In7AlAs8 [Pmm2]; DFT-PBEsol; theoretical band gap: 0.00 eV
SnTiSr2O6 [P4/mmm]; DFT-HSE06; theoretical band gap: 4.47 eV